Formula; System; Functional; Remark; Gibbs free energy barrier at 25 °C (largest rise from the reactants or any preceding minimum) [kJ/mol]; log10 of the per-bond transition state theory rate in s⁻¹ at 25 °C in 1 M etchant
Ga–Sb bond oxidation in GaCl2(H2O)-SbH2 (GaSb cluster model) by aqueous Br2; 3 additional explicit water molecules, 1 M etchant, stepwise oxidation; LC-ωPBE-D3(BJ)/SMD//B3LYP-D4; "this method missed its lab check; rough, as its top isn't a saddle; B3LYP-D4 and ωB97M-V disagree, so the saddle may be misplaced; the metal has fewer neighbors than in many solids, so may react far more easily than its film; the metal may hold too few waters; ωB97M-V's barriers on metals are below measured ones"; 25.4; 8.3